First-principles data

Si [Fd-3m], Te on Si's site at the perfect screw dislocation, Burgers vector 1/2⟨110⟩, line along ⟨110⟩, core structure: glide set, reconstructed with a double period, one defect per 15.4 Å of line by r2SCAN => nearest-neighbour distance of Te in the bulk, charge state +2 2.63 Å, Löwdin charge of Te in the bulk, charge state +2 0.43 e